{"formula": "SrGaTaO5", "sg": "C2/c", "xc": "vdW-DF-cx", "mean atomic volume [Å³ per atom]": 13.7}
{"formula": "Mg3WN4", "sg": "C2/m", "case": "+1% biaxial strain in the (001) plane", "xc": "hybrid DFT (HSE06)", "mean atomic volume [Å³ per atom]": 12.2}
{"formula": "CsTiSe2", "sg": "C2/c", "case": "-2% biaxial strain in the (100) plane", "xc": "hybrid DFT (HSE06)", "mean atomic volume [Å³ per atom]": 35.7}
{"formula": "GeIr2SiZr", "sg": "No. 107", "xc": "SOGGA11", "mean atomic volume [Å³ per atom]": 16.4}
{"formula": "GeMo6Sn", "sg": "No. 123", "xc": "hybrid DFT (HSE06)", "mean atomic volume [Å³ per atom]": 15.7}
{"formula": "full-Heusler ZrCo2Ga", "sg": "Fm-3m", "case": "+2% biaxial strain in the (001) plane", "xc": "DFT-PBEsol", "mean atomic volume [Å³ per atom]": 13.6}
{"formula": "LaLi5", "sg": "No. 216", "xc": "DFT (r2SCAN)", "mean atomic volume [Å³ per atom]": 23.6}
{"formula": "Co6SeSnTe", "sg": "No. 107", "case": "nonmagnetic calculation", "xc": "DFT-PBEsol", "mean atomic volume [Å³ per atom]": 13.6}
{"formula": "delafossite CoO2Pt", "case": "under uniaxial strain of -2% in the [1-100] direction", "xc": "MACE-MPA-0 (machine-learned potential)", "mean atomic volume [Å³ per atom]": 10.8}
{"formula": "HgPb5Se3Te3", "sg": "No. 156", "xc": "DFT-PBEsol", "mean atomic volume [Å³ per atom]": 29.8}
{"formula": "PbS3V", "sg": "No. 36", "case": "antiferromagnetic order between adjacent (100) planes", "xc": "DFT-PBEsol", "mean atomic volume [Å³ per atom]": 22.4}
{"formula": "HfSi4TiZr4", "sg": "No. 83", "case": "ε_biax = +1% in the (001) plane", "xc": "r²SCAN+SOC", "mean atomic volume [Å³ per atom]": 18.3}
{"formula": "AlFeReRu", "sg": "No. 216", "xc": "DFT (r2SCAN)", "remark": "doubtful", "mean atomic volume [Å³ per atom]": 13.5}
{"formula": "GeRuSi", "sg": "Pnma", "xc": "DFT-PBEsol", "mean atomic volume [Å³ per atom]": 14.5}
{"formula": "V6GaPt", "sg": "Pm-3", "xc": "DFT (r2SCAN)", "mean atomic volume [Å³ per atom]": 13.6}
{"formula": "ZrNb4", "sg": "C2/m", "xc": "hybrid DFT (HSE06)", "mean atomic volume [Å³ per atom]": 18.8}